AlF2 on Al-terminated Al3Ta(110)
functional: rev-vdW-DF2
shortest interfacial Al–Ta bond, adsorbate Al to surface Ta: 2.63 Å
shortest adsorbate-surface Al-Al bond length: 2.77 Å
shortest interfacial F–Al bond, adsorbate F to surface Al: 1.93 Å
maximum Al-F bond length within the adsorbate: 1.82 Å